## Zn2Cr2O7 (Cm)
r²SCAN+U results
CBM effective mass: 5.10 m_0

## PrC6N9 (Cmcm)
r²SCAN shifted to the HSE06 gap results
refractive index for 589 nm light polarised parallel to the a-axis: 2.21
refractive index along the b axis at 589 nm: 1.58
refractive index at 589 nm for light polarized along c: 1.62

## CuPd₂F₆ (No. 136)
r2SCAN meta-GGA results
electron effective mass mn* (density of states): 3.6 m_0
Nc at 300 K: 1.7e+20 per cm³
ΔE to next CB (same spin): 0.61 eV
effective mass of a hole (m*h): 3.7 m_0
mh* (DOS): 7.9 m_0
Nv at 300 K: 5.6e+20 per cm³

## BaZn₃(CO₃)₄ (No. 155)
r2SCAN meta-GGA results
me* in the ab plane: 0.78 m_0
electron effective mass along c: 2.8 m_0

## HfAs2 (I4/mcm)
r2SCAN meta-GGA results
n(Hf 5d) per atom summed over filled states: 3.0
occupied Hf 5d band centre relative to EF: -3.18 eV
n(As 4s) per atom summed over filled states: 1.6
occupied As 4s band centre relative to EF: -11.18 eV
n(As 4p) per atom summed over filled states: 3.6
occupied As 4p band centre relative to EF: -3.33 eV

## CrNi₄ (No. 87)
r2SCAN meta-GGA results
product of resistivity and electron mean free path along the least favourable axis: 10.5 ×10⁻¹⁶ Ω m²

## Y₆Cu₅Al (No. 65)
r2SCAN meta-GGA results
volume-normalized absorption cross section of a small nanosphere in water (400–700 nm): 24 μm²/μm³
volume-normalized absorption cross section of a small nanosphere in water (700–1350 nm): 8.0 μm²/μm³

## Sr3Fe2RuO9 (P-3m1)
HSE06 hybrid DFT results
max abs(m) in Fe atomic spheres: 3.78 μB
max abs(m) in Ru atomic spheres: 1.51 μB

## Sc₂Cr₂Ge₂C (No. 12)
r2SCAN meta-GGA results
average Bader charge of Sc: 1.63 e
average Bader charge of Cr: 0.54 e
average Bader charge of Ge: -1.25 e
average Bader charge of C: -1.84 e

## InZr₂S₄ (No. 10)
r²SCAN+rVV10 results
L* (CIELAB colour): 61
a*: -2
b*: -11
chroma C*: 11

## Sr2Pd4GeSi3 (P-4m2)
r2SCAN meta-GGA results
shear modulus of elasticity: 39.5 GPa
tensile modulus: 105 GPa
Poisson's ratio σ: 0.33
volumetric mass density: 6.69 g/cm^3
K: 101 GPa
elastic anisotropy index Aᵁ: 0.61

## Cu₃Zn₇ (No. 12)
r2SCAN meta-GGA results
remark: metallic, and in good metals electrons carry most of the heat
B/G ratio: 3.07
compressional wave velocity: 4.55 km/s
S-wave velocity VS: 2.17 km/s
average sound velocity: 2.44 km/s
Debye temperature θD: 309 K
minimum lattice thermal conductivity: 0.90 W/m-K